Simulation summary

Compound  System  Functional  Remark  Molecular adsorption energy (negative if bound) [eV]
a-Si3N4 with 4.3 NH2/nm² and 4.3 NH/nm²  tetrakis(ethylmethylamido)hafnium adsorbed on a full inhibitor layer of acetylacetone (enol) (bound by Hacac + NH2* → C5H7O2* + NH3; 3.4 per nm²), less one molecule per cell,, 1.16 nm² cell  ωB97M-V//r2SCAN+rVV10  not checked against measurements; crowded by its periodic images; one patch of a glass that a learned potential made; the slab has a lower form  -1.22
clean (0001) facet of Ru  (cyclopentadienyl)tris(dimethylamido)hafnium adsorbed on a full inhibitor layer of trimethylamine (bound by NMe3 → C3H8N* + ½ H2; 3.2 per nm²), 1.57 nm² cell  rev-vdW-DF2//r2SCAN+rVV10  not checked against measurements  -0.71
amorphous HfO2 with 6.7 OH/nm²  tetrakis(ethylmethylamido)hafnium adsorbed on a full inhibitor layer of aniline (bound by aniline + OH* → C6H6N* + H2O; 4.2 per nm²), less one molecule per cell,, 1.19 nm² cell  rev-vdW-DF2//r2SCAN+rVV10  not checked against measurements; crowded by its periodic images; one patch of a glass that a learned potential made  -0.79
TiN (100), bare  H2 adsorbed on a full inhibitor layer of aniline (bound by aniline → C6H6N* + ½ H2; 4.5 per nm²), 1.78 nm² cell  r2SCAN+rVV10  this method missed its lab check on layers' densities and losses  -0.25
clean (111) facet of Cu  tetrakis(dimethylamido)molybdenum adsorbed, 0.88 nm² cell  optB88-vdW//r2SCAN+rVV10  not checked against measurements; crowded by its periodic images  -1.40
a-Si2N2O surface with 1.7 NH2 nm⁻², 3.4 OH nm⁻² and 3.4 NH nm⁻²  (dimethylamino)trimethylsilane adsorbed, 1.18 nm² cell  optB88-vdW//r2SCAN+rVV10  not checked against measurements; one patch of a glass that a learned potential made; the slab has a lower form  -0.94
clean (110) facet of Mo  Mo(CO)6 adsorbed on a full inhibitor layer of methanethiol (bound by MeSH → CH3S* + ½ H2; 7.8 per nm²), less one molecule per cell,, 1.54 nm² cell  rev-vdW-DF2//r2SCAN+rVV10  not checked against measurements  -0.33
amorphous SiO2 with 4.1 OH/nm²  bis(ethylbenzene)molybdenum adsorbed on a full inhibitor layer of (dimethylamino)trimethylsilane (bound by SiMe3(NMe2) + H* → SiC3H9* + C2H7N; 2.8 per nm²), 1.45 nm² cell  r2SCAN+rVV10  not checked against measurements; one patch of a glass that a learned potential made; the slab has a lower form  -0.72
amorphous Al2O3 with 7.2 F per nm²  aniline adsorbed, 1.11 nm² cell  ωB97M-V//r2SCAN+rVV10  not checked against measurements; includes a rearrangement of the surface; one patch of a glass that a learned potential made; the slab has a lower form  -2.11
clean (110) facet of W  Hf(NO3)4 adsorbed on a full inhibitor layer of bis(dimethylamino)dimethylsilane (bound by SiMe2(NMe2)2 → SiC4H12N* + C2H6N*; 1.3 per nm²), 1.48 nm² cell  rev-vdW-DF2//r2SCAN+rVV10  not checked against measurements; the adsorbed precursor is ionized, so this holds only at about one per cell  -0.88
amorphous Ta2O5 with 4.7 OH/nm²  tricarbonyl(trimethylenemethane)ruthenium adsorbed on a full inhibitor layer of trimethoxy(propyl)silane (bound by Si(nPr)(OMe)3 + H* → SiC5H13O2* + CH4O; 1.6 per nm²), less one molecule per cell,, 1.27 nm² cell  rev-vdW-DF2//r2SCAN+rVV10  not checked against measurements; one patch of a glass that a learned potential made; the slab has a lower form  -0.58
amorphous TiO2 with 4.1 OH/nm²  (1-ethyl-1,4-cyclohexadiene)(ethylbenzene)ruthenium adsorbed, 1.46 nm² cell  HSE06-D3(BJ)//r2SCAN+rVV10  not checked against measurements; crowded by its periodic images; one patch of a glass that a learned potential made  -1.65
Cl-terminated Si0.5Ge0.5(100)-(2×1) (one Cl per dimer atom)  SiH4 adsorbed, 1.22 nm² cell  optB88-vdW//r2SCAN+rVV10  not checked against measurements; one random arrangement of the alloy  -0.19
Si(100)-(2×1), with one H on each dimer atom  AsH3 adsorbed, 1.18 nm² cell  ωB97M-V//r2SCAN+rVV10  not checked against measurements  -0.28
hydroxylated m-ZrO2(-111), bridging OH coverage 4.5 nm⁻²  bis(ethylcyclopentadienyl)ruthenium adsorbed on a full inhibitor layer of trimethoxy(propyl)silane (bound by Si(nPr)(OMe)3 + H* → SiC5H13O2* + CH4O; 2.3 per nm²), less one molecule per cell,, 1.33 nm² cell  rev-vdW-DF2//r2SCAN+rVV10  not checked against measurements  -1.02